[r²SCAN] Y12Co6Sb in Im-3: energy of formation = -0.22 eV per atom
[r²SCAN] Ti3Cu4Ga2 in C2/m: energy of formation = -0.27 eV per atom
[r²SCAN] orthorhombic Ni3Y6La in Cmc21: energy of formation = -0.18 eV per atom
[r²SCAN] orthorhombic CuCe2SbS5 in Ima2: energy of formation = -1.47 eV per atom
[r²SCAN] tetragonal Al2Ru2SrB in P4/mmm: energy of formation = -0.52 eV per atom
[r²SCAN] tetragonal AlInMgO4 in P4122: energy of formation = -2.69 eV per atom
[r2SCAN+rVV10] monoclinic ordered TlBr0.75Cl0.25 in P2/c: energy of formation = -0.98 eV per atom
[r²SCAN] orthorhombic Pt3Sc2Si5 in Ibam: energy of formation = -0.87 eV per atom
[r2SCAN+rVV10] trigonal K3IBr2 in P-3m1: energy of formation = -1.88 eV per atom
[r²SCAN] tetragonal Al3Mn4W in P4/mmm: energy of formation = -0.15 eV per atom
[r2SCAN+rVV10] Ba7PS5 in Cmcm: energy of formation = -2.10 eV per atom
[r²SCAN] tetragonal PtMg2Si2 in P4/mbm: energy of formation = -0.51 eV per atom
[r²SCAN] trigonal RuTiBaO6 in P312: energy of formation = -2.28 eV per atom
[r2SCAN+rVV10] rhombohedral UHSBr in R3m: energy of formation = -1.33 eV per atom
[r2SCAN+rVV10] C10H24CdCl2N4S2 in P-1: energy of formation = -0.28 eV per atom
[r2SCAN+U] monoclinic Ni2ZnAgF8 in C2/m: energy of formation = -2.10 eV per atom
[r²SCAN] orthorhombic In2ZnAu in Amm2: energy of formation = -0.14 eV per atom
[r²SCAN] tetragonal Ga2V5Ti in P-4m2: energy of formation = -0.25 eV per atom
[r²SCAN] tetragonal Zn2Rh4FeSi in P4/mmm: energy of formation = -0.59 eV per atom
[r²SCAN] tetragonal WOsLiO6 in P42nm: energy of formation = -1.84 eV per atom
[r²SCAN] monoclinic CuAsTe in C2/m: energy of formation = 0.04 eV per atom
[r2SCAN+rVV10] monoclinic C12H17NO4S in P21: energy of formation = -0.26 eV per atom
[r²SCAN] Ca2Rh4GeP3 in P-4m2: energy of formation = -0.96 eV per atom
[r²SCAN] orthorhombic ordered PdSn0.5Ge0.5 in Pmc21: energy of formation = -0.43 eV per atom